{"formula": "TiCoSi", "sg": "P-62m", "case": "+2.4% uniaxial strain along [11-20]", "xc": "HSE06", "calculated energy band gap [eV]": 0.00}
{"formula": "AgLaCuGa2", "sg": "I-4m2", "case": "on the lattice of MgLaCuGa2", "xc": "r2SCAN", "mean NN distance [Å]": 2.734, "average distance from the Ag site to its 4 nearest neighbors [Å]": 2.586}
{"formula": "TiRu5", "sg": "Cmmm", "xc": "PBEsol", "remark": "without LO-TO splitting", "highest-frequency Γ mode without LO–TO splitting [cm-1]": 254}
{"formula": "MgRuGa", "sg": "Pmmm", "xc": "HSE06", "minimum optical phonon frequency ω_min at the Γ point (imaginary modes negative) [cm-1]": 153.7}
{"formula": "MgMoN2", "sg": "P63/mmc", "case": "+2% uniaxial strain along [0001], other dimensions held", "xc": "r2SCAN", "calculated energy band gap [eV]": 1.00}
{"formula": "Zr2AgAuZn2", "sg": "Amm2", "xc": "r2SCAN+SOC", "remark": "doubtful: it includes the strain energy of another functional's geometry", "mixing energy relative to ZrAgZn and ZrAuZn in the P-6m2 structure [meV per atom]": -2.592}
{"formula": "CaZnGa2Al", "sg": "I-4m2", "case": "+3% biaxial strain in the (001) plane", "xc": "LDA", "electronic density of states near the Fermi level (within about 0.2 eV) [states/eV per atom]": 0.266}
{"formula": "PbCdSnSe3", "sg": "P3m1", "xc": "PBEsol", "B0 [GPa]": 60}
{"formula": "MgZn8", "sg": "I4/mmm", "xc": "HSE06", "formation enthalpy [eV/atom]": 0.01}
{"formula": "AgMnO2", "sg": "C2/m", "case": "-2% biaxial strain in the (100) plane", "xc": "LDA", "remark": "not the ground state", "net magnetization [Bohr magnetons per atom]": 0.98}
{"formula": "Rh4IrPtCu6", "sg": "Cm", "xc": "HSE06", "average volume per atom [Å³ per atom]": 13.1}
{"formula": "ZnCd2SeTe2", "sg": "P3m1", "xc": "PBEsol", "stiffness matrix element C44 [GPa]": 14.16, "Voigt-Reuss-Hill Poisson ratio ν_VRH": 0.349, "longitudinal wave velocity of the polycrystalline aggregate [km s⁻¹]": 3.381, "polycrystalline transverse sound velocity [km s⁻¹]": 1.626, "ΘD (elastic) [K]": 174.9}